Simulation summary

## bare Mo(110) slab, tetrakis(dimethylamido)hafnium adsorbed on a full inhibitor layer of butanethiol (bound by BuSH → C4H9S* + ½ H2; 5.9 per nm²), 1.54 nm² cell, gas at 10 Pa
transition-state theory on optB88-vdW//r²SCAN+rVV10 results
remark: not checked against measurements; with estimated vibrations
log10 of the equilibrium fractional coverage by the intact molecule, ignoring reactions (250 °C): -8.3

## amorphous Al2O3 with 7.2 OH per nm², bis(cyclopentadienyl)dihydridomolybdenum adsorbed on a full inhibitor layer of bis(dimethylamino)dimethylsilane (bound by SiMe2(NMe2)2 + H* → SiC4H12N* + C2H7N; 1.8 per nm²), less one molecule per cell,, 1.11 nm² cell, gas at 10 Pa
transition-state theory on HSE06-D3(BJ)//r²SCAN+rVV10 results
remark: not checked against measurements; one patch of a glass that a learned potential made; the slab has a lower form; with estimated vibrations
log10 of the equilibrium fractional coverage by the intact molecule, ignoring reactions (250 °C): -1.9

## bare W(110), dicarbonyl(methylcyclopentadienyl)(nitrosyl)molybdenum adsorbed on a full inhibitor layer of acetic acid (bound by AcOH → C2H3O2* + ½ H2; 7.4 per nm²), 1.48 nm² cell, gas at 10 Pa
transition-state theory on r²SCAN+rVV10 results
remark: not checked against measurements; with estimated vibrations
log10 of the equilibrium fractional coverage by the intact molecule, ignoring reactions (250 °C): -9.7

## amorphous SiO$_2$ surface bearing 4.1 OH groups per nm², MoF6 adsorbed on a full inhibitor layer of acetic acid (bound by AcOH + OH* → C2H3O2* + H2O; 3.4 per nm²), 1.45 nm² cell, gas at 10 Pa
transition-state theory on r²SCAN+rVV10 results
remark: not checked against measurements; one patch of a glass that a learned potential made; the slab has a lower form; with estimated vibrations
log10 of the equilibrium fractional coverage by the intact molecule, ignoring reactions (400 °C): -10.9

## amorphous HfO2 with 6.7 OH per nm², (cyclopentadienyl)tris(dimethylamido)hafnium adsorbed on a full inhibitor layer of acetylacetone (enol) (bound by Hacac + OH* → C5H7O2* + H2O; 3.3 per nm²), 1.19 nm² cell, gas at 10 Pa
transition-state theory on r²SCAN+rVV10 results
remark: not checked against measurements; one patch of a glass that a learned potential made; with estimated vibrations
log10 of the equilibrium fractional coverage by the intact molecule, ignoring reactions (250 °C): -9.0

## bare Ru(0001) slab, NH3 adsorbed on a full inhibitor layer of butanethiol (bound by BuSH → C4H9S* + ½ H2; 5.7 per nm²), 1.57 nm² cell, gas at 10 Pa
transition-state theory on optB88-vdW//r²SCAN+rVV10 results
remark: r2SCAN+rVV10 missed its lab check on layers' densities and losses; includes a rearrangement of the surface
log10 of the equilibrium fractional coverage by the intact molecule, ignoring reactions (250 °C): -13.1

## bare TiN(100) surface, bis(cyclopentadienyl)dihydridomolybdenum adsorbed on a full inhibitor layer of bis(dimethylamino)dimethylsilane (bound by SiMe2(NMe2)2 → SiC4H12N* + C2H6N*; 1.1 per nm²), 1.78 nm² cell, gas at 10 Pa
transition-state theory on r²SCAN+rVV10 results
remark: not checked against measurements; its electronic state is in doubt; with estimated vibrations
log10 of the equilibrium fractional coverage by the intact molecule, ignoring reactions (250 °C): -7.1

## amorphous Si$_3$N$_4$ with 4.3 NH$_2$ and 4.3 NH per 100 Å² of surface, acetylacetone (enol) adsorbed, 1.16 nm² cell, gas at 10 Pa
transition-state theory on r²SCAN+rVV10 results
remark: not checked against measurements; one patch of a glass that a learned potential made; the slab has a lower form
log10 of the equilibrium fractional coverage by the intact molecule, ignoring reactions (250 °C): -7.2

## bare Cu(111) slab, tricarbonyl(2,3-dimethylbutadiene)ruthenium adsorbed on a full inhibitor layer of ethanol (bound by EtOH → C2H5O* + ½ H2; 4.7 per nm²), less one molecule per cell,, 1.48 nm² cell, gas at 10 Pa
transition-state theory on rev-vdW-DF2//r²SCAN+rVV10 results
remark: not checked against measurements; with estimated vibrations
log10 of the equilibrium fractional coverage by the intact molecule, ignoring reactions (250 °C): -10.1